Task: estimate the G0W0@ωB97X-D3(BJ)//ωB97X-D3(BJ) result for gaseous PH2 (name: phosphorus dihydride) (remark: not checked against measurements).
Answer: binding energy of occupied level 1 (counted from the highest, with levels of like energy grouped) 9.9 eV, binding energy of occupied level 2 (counted from the highest, with levels of like energy grouped) 11.1 eV, binding energy of occupied level 3 (counted from the highest, with levels of like energy grouped) 11.7 eV, binding energy of occupied level 4 (counted from the highest, with levels of like energy grouped) 13.9 eV, binding energy of occupied level 5 (counted from the highest, with levels of like energy grouped) 20.0 eV and binding energy of occupied level 6 (counted from the highest, with levels of like energy grouped) 20.9 eV

Task: estimate the r2SCAN ΔSCF result for an In atom (with a share of the trapped electrons; neighbours O at 2.12, 2.18, 2.25 and 2.41 Å; nearest metal In at 2.84 Å; 1.97 Å from the defect) at an O vacancy with one H 2.5 Å away (charge -1; as H on metal; the missing O was bonded to 4 In; the metals nearest to the vacant site are In at 1.9 Å, In at 2.0 Å, In at 2.5 Å, In at 2.7 Å and Ga at 3.6 Å) in reduced-density amorphous InGaZnO4 (ρ = 5.53 g cm⁻³) (remark: not checked against measurements; a learned potential made the glass; metals trap two of the electrons, and in HSE06 such forms are almost never as stable as charge +1; includes a lasting rearrangement of the glass; without the cell's charged background, about 0.2 eV higher per unit of positive charge).
Answer: core-level In 3d binding-energy shift (relative to its element's mean in the defect-free film) -0.31 eV

Q: What does r2SCAN give for a Si monovacancy near the interface between Si2N2O and Si(001) (5.2 Å into the Si from interface 1, at a site bonded to 4 Si) (remark: one site in one model; one charge is only metastable; a nearby site is lower; a lower state of another sort isn't counted; the same calculation in HSE06 missed its lab check)?
A: The transition level above valence band of Si (+2/+1) is -0.37 eV, the transition level above valence band of Si (+1/0) is -0.32 eV and the transition level above valence band of Si (-1/-2) is 0.91 eV.

Task: estimate the ωB97M-V//ωB97X-D3(BJ) result for gaseous MnCp(SMe2) (name: (cyclopentadienyl)(dimethyl sulfide)manganese) (remark: not checked against measurements).
Answer: adiabatic ionization energy 4.82 eV

Q: What does r2SCAN+rVV10 give for a loss peak (mostly the symmetric N-H stretch of weakly hydrogen-bonded NH2 bonded to Hf and Si) in the infrared difference spectrum (after less before, reacting groups only, field normal to the surface, 20 cm-1 line width) of the step N-HfCl(NH2)2* + NH3 → N-Hf(NH2)3* + HCl (earlier: HfCl4 binds at N-H and loses Cl as HCl, then NH3 replaces the grafted group's Cl with NH2, releasing HCl (twice)) on β-Si3N4(0001) with 6.0 NH2 and 6.0 NH per nm² (1.5 nm² cell) (remark: such values missed their lab check in r2SCAN+rVV10; the product may have lower forms)?
A: The harmonic wavenumber is 3388 cm-1.

Q: What does rev-vdW-DF2 give for an ordered monolayer of the amine C12H27N (R-NH2 → RNH2*, R = dodecyl) on clean RuO2(110) surface (2.55 molecules per nm², 1 per cell) (remark: not checked against measurements; r2SCAN+rVV10's magnetism here may be an artefact)?
A: The work function of the uncoated surface is 5.69 eV.

Task: estimate the r2SCAN with half a core hole result for an O atom (neighbours Zn at 2.02 Å (which has 4 O), Zn at 2.06 Å (4 O), Zn at 2.07 Å (4 O), Zn at 2.11 Å (4 O), Zn at 2.16 Å (5 O)) in non-crystalline In-Zn oxide of metal composition In:Zn = 1:5 (defect-free, quenched sample 5, 1 eV broadening, energy scale calibrated to ZnO's measured peak) (remark: not checked against measurements; a learned potential made the glass).
Answer: peak cross-section of the O K-edge absorption (1st of 2 peaks) 1.37 Mb and peak cross-section of the O K-edge absorption (2nd of 2 peaks) 0.48 Mb

Task: estimate the HSE06 result for the In_Si–S_Si pair in silicon (Si) (charge 0, spin 1/2, about C3v symmetry, nucleus: Si with 4 Si at 2.36 Å, 4.49 Å from the atom with the most spin, mean of 3 alike) (remark: probably depends on the cell's size; the isotropic part lacks core polarization).
Answer: principal ²⁹Si hyperfine value (smallest in size) -7.62 MHz, principal ²⁹Si hyperfine value (middle in size) -7.73 MHz and principal ²⁹Si hyperfine value (largest in size) -7.79 MHz

Task: estimate the r2SCAN result for the Ge_Y–Si_Y pair in cubic yttrium oxide (charge 0, C1 symmetry, atom: the defect's Si, with 4 O as neighbours).
Answer: on-site force constant (stiffest axis, with all other atoms held) 41.7 eV/Å², on-site force constant (middle axis, with all other atoms held) 33.4 eV/Å² and on-site force constant (softest axis, with all other atoms held) 32.4 eV/Å²

Task: estimate the r2SCAN result for an O atom (bonded to 2 Ga and 1 Zn; 2.73 Å from the defect) at interstitial H (charge +1; as a hydroxyl; nearest metals Ga at 2.3 Å, Zn at 2.3 Å, Ga at 2.6 Å, Ga at 2.7 Å and Ga at 2.8 Å) in non-crystalline Ga-Zn oxide of metal composition Ga:Zn = 5:1 (remark: not checked against measurements; a learned potential made the glass; includes a lasting rearrangement of the glass; without the cell's charged background, about 0.2 eV higher per unit of positive charge; with the core hole its sign may differ).
Answer: initial-state O 1s binding-energy shift (relative to its element's mean in the defect-free film) 0.07 eV and initial-state O 1s binding-energy shift (relative to the same atom without the defect) 0.11 eV

Task: estimate the r2SCAN result for interstitially incorporated Ge in amorphous Zr2Al2O7 (charge 0, mean over cells' lowest sites) (remark: not checked against measurements; a learned potential made the glass).
Answer: solution energy (against bulk Ge) 3.12 eV and solution energy (against a free Ge atom) -0.75 eV

Task: estimate the PBEsol result for the band of the O-H stretch of hydrogen-bonded OH bonded to Si (the lower in wavenumber of 2 such; one mode per cell) at the reacting site after the step O-H* + SiMe3(NMe2) → O-SiMe3* + HNMe2 on α-quartz SiO2(0001) with 9.7 geminal silanols per nm² (1.4 nm² cell) (remark: not checked against measurements; the product may have lower forms).
Answer: infrared intensity (per cell, field normal to the surface) 4.0 km/mol

Task: estimate the optB88-vdW//rev-vdW-DF2 result for H atom adsorbed on Ir(211) at a H precoverage of 5.5 nm⁻² (1.09 nm² cell) (remark: the same calculation in rev-vdW-DF2 missed its lab check on clean surfaces).
Answer: formation energy (against H2(g)) -0.36 eV and change in adsorption energy from the clean surface (positive if weaker) 0.35 eV

Q: What does LDA on r2SCAN+rVV10 geometries give for a zero-bias junction of w-Zn0.67Mg0.33O(0001) with Ti-terminated TiC(111) on both sides (8 cation planes thick, ordered alloy with zigzag chains of the rarer cation, rock-salt TiC strained to fit the film, single domain) (remark: not checked against measurements; the electrode is strained by up to 6.1%; an interface reacted; carriers spilled into the film in r2SCAN+rVV10, so barriers and fields reflect a pinned band edge, not the interface)?
A: The out-of-plane electric field in the film (negative if it opposes the polarization) is 5.5 MV/cm.

Task: estimate the LAK on r2SCAN geometries result for a Zn atom (bonded to 4 O and 1 H; to 4 O without the defect; 1.89 Å from the defect) at an O vacancy holding one H (charge +1; as H on metal; the missing O was bonded to 1 Ga and 2 Zn; nearest metals Ga at 1.8 Å, Zn at 1.9 Å, Zn at 2.1 Å, Zn at 2.9 Å and Ga at 3.3 Å) in amorphous 2:1:3 indium-gallium-zinc oxide (remark: such values missed their lab check; a learned potential made the glass).
Answer: quadrupole coupling C_Q of ⁶⁷Zn -18.2 MHz

Task: estimate the RPBE ΔSCF on r2SCAN+rVV10 geometries result for a surface Ta atom (bonded to 10 Ta, and to N and F of the adsorbate; 0.2 Å above the adsorbate-free surface's top heavy atom) beside reacted NF3 (split into N (on Ta) and 3 × F (on Ta)) on bare Ta(110) (coverage 0.81 per nm²) (remark: its lab check passed, but had no case like this; other products may be lower).
Answer: core-level Ta 4f7/2 binding energy (from the Fermi level, calibrated to one measured line) 22.39 eV and core-level Ta 4f7/2 binding-energy shift (relative to the substrate's own line) 0.83 eV

Q: What does LDA give for the antipolar Pbca phase of ZrO2 with 3.12% of the cations replaced by Y, another 3.12% by Gd and 1.56% of the O atoms removed for charge compensation (stress-free, one quasi-random Zr30YGdO63 cell) (remark: not checked against measurements)?
A: The shortest edge of the pseudocubic cell is 5.004 Å, the middle edge of the pseudocubic cell is 5.060 Å and the longest edge of the pseudocubic cell is 5.222 Å.

Task: estimate the rev-vdW-DF2 result for the reaction Ru(C6H6)(chd)* → Ru(C6H6)* + chd* on Ru(0001) precovered with 7.5 CO per nm² (1.59 nm² cell, chd: 1,3-cyclohexadiene) (remark: this method missed its lab check on clean surfaces' barriers; the barrier may be too high, as the path starts above the reactants' lowest state; the path may rise further; only an estimate, as no saddle converged).
Answer: activation barrier from the adsorbed reactant 2.24 eV

Q: What does r2SCAN give for the S_P–V_Ga pair in gallium phosphide (GaP) (in its lowest form at each charge) (remark: not checked against measurements)?
A: The lowest principal value of the elastic dipole (positive if it expands the crystal) (charge -1, Fermi level at the valence band top) is -10.1 eV, the middle principal value of the elastic dipole (positive if it expands the crystal) (charge -1, Fermi level at the valence band top) is -4.1 eV and the highest principal value of the elastic dipole (positive if it expands the crystal) (charge -1, Fermi level at the valence band top) is -2.7 eV.

Q: What does PBE0-D3(BJ)//ωB97X-D3(BJ) give for the reaction W(PF3)4(g) + e⁻ → W(PF3)3⁻(g) + PF3(g) (remark: not checked against measurements)?
A: The thermochemical threshold energy at 0 K is -0.37 eV.

Q: What does r2SCAN on HSE06 geometries give for the Al_Hf–H_i pair in ordered Hf0.5Zr0.5O2 [Pc] (polar orthorhombic phase, Hf and Zr in alternate (001) planes, charge -1, spin 1/2, about C1 symmetry, nucleus: Al with 6 O at 1.88 to 2.04 Å, part of the defect, 3.96 Å from the atom with the most spin) (remark: this charge is never the stable one)?
A: The quadrupole coupling eQVzz/h of ²⁷Al is 3.07 MHz and the net spin on the atom (in its Voronoi cell) is 0.000 electrons.

Task: estimate the PBEsol result for N diffusion along the Σ17 (410)[001] symmetric tilt grain boundary in fcc Cu (remark: the same calculation in r2SCAN missed its lab check).
Answer: activation energy including any defect formation (along [001]) 0.59 eV, activation energy including any defect formation (along [1-40]) 1.47 eV, activation energy in the easiest direction minus the bulk's -0.49 eV and activation energy in the easiest direction minus the bulk's, plus the segregation energy -1.51 eV

Q: What does PBE0-D3(BJ) on r2SCAN+rVV10 geometries give for one HF molecule in amorphous silicon nitride with excess silicon and 13 at.% incorporated H (SiN:H, simulated as Si52N56H16) (at one cell's lowest site, centred 2.32 Å from the nearest atom of the undisturbed glass, closest contact H to N 1.67 Å) (remark: not checked against measurements; the glass is a bond-switching model; for the intact gas, which may also react with the glass)?
A: The solution energy (from the free gas, negative if bound) is -0.65 eV.

Q: What does r2SCAN+rVV10 give for the band of the C-H stretch of CH3 bonded to N (the 3rd highest in wavenumber of 3 such; one mode per cell) at the reacting site after the step Hf(NMe2)4 → Hf(NMe2)3* + NMe2* on clean (100) face of germanium with p(2×2)-ordered buckled dimers (1.3 nm² cell) (remark: the product may have lower forms)?
A: The mean length of the stretching bonds is 1.108 Å and the Cartesian force constant between the bond's two atoms (along the bond) is 25.1 eV/Å².